DFT results

DFT-PBEsol predicts that ordered In0.5Ga0.5S0.25Te0.75 (11-20) (R3m) (film thickness 8.3 Å) has an average distance from each atom to its closest neighbor of 2.702 Å, a separation of the film's two opposite outermost atomic planes of 7.099 Å and a smallest interatomic separation of 2.288 Å.

DFT-r2SCAN gives Co2IrSc4 (10-11) (R-3m) (film thickness 11.2 Å) an average distance from each atom to its closest neighbor of 2.572 Å, a separation of the film's two opposite outermost atomic planes of 10.39 Å and a smallest interatomic separation of 2.388 Å.

DFT-PBEsol gives FePt2V (100) (Pmmn) (film thickness 6.4 Å) (remark: doubtful) an average distance from each atom to its closest neighbor of 2.590 Å, a separation of the film's two opposite outermost atomic planes of 4.266 Å and a smallest interatomic separation of 2.571 Å.

DFT-r2SCAN gives CuHfNS (11-20) (R-3m) (film thickness 5.4 Å) an average distance from each atom to its closest neighbor of 2.131 Å, a separation of the film's two opposite outermost atomic planes of 4.611 Å and a smallest interatomic separation of 2.049 Å.

DFT-r2SCAN gives the (10-10) surface of Y6AlTe2 (P-62m) (7.1 Å film) an average distance from each atom to its closest neighbor of 3.071 Å, a separation of the film's two opposite outermost atomic planes of 5.166 Å and a smallest interatomic separation of 2.973 Å.

DFT-r2SCAN predicts that Cu2InSc2 (101) (P4/mbm) (film thickness 12.3 Å) has an average distance from each atom to its closest neighbor of 2.606 Å, a separation of the film's two opposite outermost atomic planes of 11.57 Å and a smallest interatomic separation of 2.427 Å.

DFT-HSE06 predicts that Cs2F6Pb (11-20) (P-3m1) (film thickness 6.4 Å) has an average distance from each atom to its closest neighbor of 2.247 Å, a separation of the film's two opposite outermost atomic planes of 5.462 Å and a smallest interatomic separation of 2.031 Å.

DFT-r2SCAN predicts that La2Pd6Sn (10-11) (P-3m1) (film thickness 15.4 Å) has an average distance from each atom to its closest neighbor of 2.718 Å, a separation of the film's two opposite outermost atomic planes of 14.57 Å and a smallest interatomic separation of 2.608 Å.

DFT-r2SCAN gives Pt3Ti2 (001) (Cmcm) (film thickness 6.9 Å) an average distance from each atom to its closest neighbor of 2.581 Å, a separation of the film's two opposite outermost atomic planes of 4.578 Å and a smallest interatomic separation of 2.553 Å.

DFT-r2SCAN gives AlRu2W (110) (P4/mmm) (film thickness 6.3 Å) an average distance from each atom to its closest neighbor of 2.569 Å, a separation of the film's two opposite outermost atomic planes of 4.646 Å and a smallest interatomic separation of 2.545 Å.

HSE06+D3 predicts that a 2D form of CaMgP2Se6 (R3) (3 monolayers) has an average distance from each atom to its closest neighbor of 2.321 Å, a height difference Δz between the highest and lowest atoms of 17.46 Å and a mean spacing of neighbouring layers of 6.976 Å.

DFT-r2SCAN gives Ga2InRhSc4 (11-20) (R-3m) (film thickness 4.7 Å) an average distance from each atom to its closest neighbor of 2.737 Å, a separation of the film's two opposite outermost atomic planes of 2.809 Å and a smallest interatomic separation of 2.556 Å.

DFT-r2SCAN predicts that the (010) surface of Pb2Sn2SeTe3 (C2/m) (11.1 Å film) has an average distance from each atom to its closest neighbor of 2.983 Å, a separation of the film's two opposite outermost atomic planes of 9.211 Å and a smallest interatomic separation of 2.772 Å.

DFT-PBEsol predicts that GeMn3Sc2 (10-10) (P63/mmc) (film thickness 4.2 Å) has an average distance from each atom to its closest neighbor of 2.392 Å, a separation of the film's two opposite outermost atomic planes of 3.437 Å and a smallest interatomic separation of 2.088 Å.

DFT-PBEsol gives Ga4LaPd (110) (Cmcm) (film thickness 8.3 Å) an average distance from each atom to its closest neighbor of 2.627 Å, a separation of the film's two opposite outermost atomic planes of 7.167 Å and a smallest interatomic separation of 2.460 Å.

DFT-HSE06 gives Cl4K2O2Os (101) (I4/mmm) (film thickness 10.8 Å) an average distance from each atom to its closest neighbor of 2.282 Å, a separation of the film's two opposite outermost atomic planes of 8.596 Å and a smallest interatomic separation of 1.720 Å.

DFT-r2SCAN predicts that the (110) surface of WRhPt3Ni (Cmcm) (8.1 Å film) has an average distance from each atom to its closest neighbor of 2.585 Å, a separation of the film's two opposite outermost atomic planes of 7.652 Å and a smallest interatomic separation of 2.388 Å.

DFT-r2SCAN gives ordered Ga0.5Al0.5Bi (110) (I-42d) (film thickness 9.0 Å) an average distance from each atom to its closest neighbor of 2.742 Å, a separation of the film's two opposite outermost atomic planes of 7.397 Å and a smallest interatomic separation of 2.728 Å.

DFT-r2SCAN gives Co2Sb3 (10-11) (R-3c) (film thickness 10.5 Å) an average distance from each atom to its closest neighbor of 2.444 Å, a separation of the film's two opposite outermost atomic planes of 9.401 Å and a smallest interatomic separation of 2.392 Å.

DFT-r2SCAN gives the (100) surface of TiMo8 (C2/m) (6.0 Å film) an average distance from each atom to its closest neighbor of 2.567 Å, a separation of the film's two opposite outermost atomic planes of 4.952 Å and a smallest interatomic separation of 2.504 Å.

DFT-PBEsol gives the (010) surface of InGa4Al (C2/m) (9.6 Å film) an average distance from each atom to its closest neighbor of 2.763 Å, a separation of the film's two opposite outermost atomic planes of 8.245 Å and a smallest interatomic separation of 2.670 Å.

DFT-r2SCAN gives AuZr8 (100) (I4/mmm) (film thickness 19.1 Å) an average distance from each atom to its closest neighbor of 3.038 Å, a separation of the film's two opposite outermost atomic planes of 17.41 Å and a smallest interatomic separation of 2.724 Å.

DFT-r2SCAN predicts that the (100) surface of Ta3Mo (Pmma) (9.2 Å film) has an average distance from each atom to its closest neighbor of 2.743 Å, a separation of the film's two opposite outermost atomic planes of 6.908 Å and a smallest interatomic separation of 2.709 Å.

DFT-r2SCAN predicts that Ni5Sc4Zr (101) (P4/mmm) (film thickness 6.1 Å) has an average distance from each atom to its closest neighbor of 2.554 Å, a separation of the film's two opposite outermost atomic planes of 5.257 Å and a smallest interatomic separation of 2.333 Å.